First-principles data

cubic La3Ir4Sn4 (space group #217) / DFT (r2SCAN) / per-atom electron population of the occupied La(5d) states: 2.2 / La 5d-band center vs. EF (occupied states): -2.72 eV / per-atom electron population of the occupied La(4f) states: 0.2 / La 4f-band center vs. EF (occupied states): -2.12 eV / per-atom electron population of the occupied Ir(5d) states: 8.1 / Ir 5d-band center vs. EF (occupied states): -3.40 eV